Calculated properties

compound  system  method  result
Pca2₁ ZrO$_{2}$ with 3.12% Mg on cation sites, compensated by vacancies on 1.56% of O sites  ε$_{xx}$ = ε$_{yy}$ = +2% referred to the polar phase's (001) plane, this phase's own lowest-energy orientation, one SQS realization, Zr$_{31}$MgO$_{63}$  r2SCAN+rVV10  average Bader charge of Mg 1.77 e; average Bader charge of Zr 2.69 e; average Bader charge of O -1.35 e
polar orthorhombic (Pca21) Hf0.5Zr0.5O2 with Mg on 3.12% of the cation sites and compensating vacancies on 1.56% of the O sites  clamped to the polar phase's (111) plane at +3% biaxial strain, in its own lowest orientation, one quasi-random Zr16Hf15MgO63 cell  r2SCAN+rVV10  average Bader charge of Mg 1.77 e; average Bader charge of Hf 2.73 e; average Bader charge of Zr 2.69 e; average Bader charge of O -1.36 e